First-principles data

| formula | space group | system | method | remark | result |
|---|---|---|---|---|---|
| AuIn2 | Pnma, orthorhombic | +1.6% biaxial strain in the (100) plane | DFT (r2SCAN) | - | density of electronic states g(E) within roughly 0.4 eV on either side of the Fermi level 0.387 states/eV per atom; total energy per atom referenced to zero strain 3.033 meV atom⁻¹; mean in-plane stress σ_∥ (positive = tensile) 1.069 GPa |
| Mn2CuAl5 | Amm2 | - | DFT-PBEsol | - | density of electronic states g(E) within roughly 0.4 eV on either side of the Fermi level 0.467 states/eV per atom; degree of spin polarisation around E_F -13.22 %; maximum atom-resolved spin moment 2.284 Bohr magnetons |
| AuCu3-type Al3Pu | - | +4.5% biaxial strain in the (001) plane | DFT-PBEsol | - | density of electronic states g(E) within roughly 0.4 eV on either side of the Fermi level 1.157 states/eV per atom; mean in-plane stress σ_∥ (positive = tensile) 6.303 GPa |
| As2Ga6InSb5 | R3m, rhombohedral | -3% biaxial strain in the (0001) plane | DFT (r2SCAN) | - | density of electronic states g(E) within roughly 0.4 eV on either side of the Fermi level 0.030 states/eV per atom; total energy per atom referenced to zero strain 21.86 meV atom⁻¹; mean in-plane stress σ_∥ (positive = tensile) -4.318 GPa |
| Hf2NbS10Zr2 | P3m1, trigonal | at 1.5 GPa | r2SCAN+D3(BJ) | - | density of electronic states g(E) within roughly 0.4 eV on either side of the Fermi level 0.194 states/eV per atom |
| TiSb4 | Ibam | on the lattice of TiBi4 | DFT (r2SCAN) | - | density of electronic states g(E) within roughly 0.4 eV on either side of the Fermi level 0.591 states/eV per atom |
| Fe7Pd3 | C2/m, monoclinic | spins alternating (010) planes | HSEsol | - | density of electronic states g(E) within roughly 0.4 eV on either side of the Fermi level 0.446 states/eV per atom; maximum atom-resolved spin moment 3.445 Bohr magnetons |
| CeIr3 | R-3m, rhombohedral | +0.8% uniaxial strain along [11-20] | DFT-PBEsol | - | density of electronic states g(E) within roughly 0.4 eV on either side of the Fermi level 1.510 states/eV per atom; total energy per atom referenced to zero strain 0.461 meV atom⁻¹; stress along the uniaxial loading direction (positive for tension) 0.722 GPa |
| LaNiSb | P63/mmc, hexagonal | - | DFT (r2SCAN) | - | density of electronic states g(E) within roughly 0.4 eV on either side of the Fermi level 0.516 states/eV per atom |
| Al6Te7Se | Pm | at 2 GPa | vdW-DF-cx | doubtful: the average over energy may be far from the value at the Fermi level itself, and can even change the other way | density of electronic states g(E) within roughly 0.4 eV on either side of the Fermi level 0.195 states/eV per atom |
| B2CLa | R-3m, rhombohedral | - | hybrid DFT (HSE06) | - | density of electronic states g(E) within roughly 0.4 eV on either side of the Fermi level 0.224 states/eV per atom |
| SnZr2 | Pnma, orthorhombic | - | OFR2 | - | density of electronic states g(E) within roughly 0.4 eV on either side of the Fermi level 0.854 states/eV per atom; energy per atom referenced to the I4/mcm structure -40.54 meV atom⁻¹ |
| Pt2Se5Te3W2 | P3m1, trigonal | - | r2SCAN+rVV10 | - | density of electronic states g(E) within roughly 0.4 eV on either side of the Fermi level 0.323 states/eV per atom |
| MoS8Se2Sn4 | P3m1, trigonal | - | OFR2 | - | density of electronic states g(E) within roughly 0.4 eV on either side of the Fermi level 0.184 states/eV per atom |
| Cs4AsI | R-3m | - | DFT-PBEsol | - | density of electronic states g(E) within roughly 0.4 eV on either side of the Fermi level 0.590 states/eV per atom |
| HfNbS4 | P-3m1 | - | rVV10 | - | density of electronic states g(E) within roughly 0.4 eV on either side of the Fermi level 0.378 states/eV per atom |
| C2HfN5Nb6 | Imm2, orthorhombic | - | DFT (r2SCAN) | - | density of electronic states g(E) within roughly 0.4 eV on either side of the Fermi level 0.402 states/eV per atom |
| Mo3Se6TaTe2 | Cm, monoclinic | +2% uniaxial strain along [100], other dimensions held | HSE06+D3(BJ) | - | density of electronic states g(E) within roughly 0.4 eV on either side of the Fermi level 0.305 states/eV per atom |
| AsHf4Ni | P4/mcc, tetragonal | - | DFT-PBEsol | - | density of electronic states g(E) within roughly 0.4 eV on either side of the Fermi level 0.845 states/eV per atom; arithmetic mean of the Voigt and Reuss shear moduli 59.47 GPa; E_Hill 156.6 GPa; second-order elastic constant C11 232.1 GPa; second-order elastic constant C12 115.3 GPa; second-order elastic constant C13 93.25 GPa |
| CSi5 | Fmmm, orthorhombic | - | SG4 | - | density of electronic states g(E) within roughly 0.4 eV on either side of the Fermi level 0.148 states/eV per atom |
| CGe3Si2 | P3m1, trigonal | at 4 GPa | hybrid DFT (HSE06) | - | density of electronic states g(E) within roughly 0.4 eV on either side of the Fermi level 0.062 states/eV per atom |
| C8Nb3Si5 | P3m1, trigonal | at 3 GPa | hybrid DFT (HSE06) | - | density of electronic states g(E) within roughly 0.4 eV on either side of the Fermi level 0.246 states/eV per atom |
| AgAuRh6Zn4 | I4/mmm, tetragonal | - | r2SCAN+rVV10 | - | density of electronic states g(E) within roughly 0.4 eV on either side of the Fermi level 1.017 states/eV per atom |
| Fe3Cu5 | P2/m | at 16 GPa | DFT-PBEsol | doubtful | density of electronic states g(E) within roughly 0.4 eV on either side of the Fermi level 0.862 states/eV per atom; maximum atom-resolved spin moment 2.422 Bohr magnetons |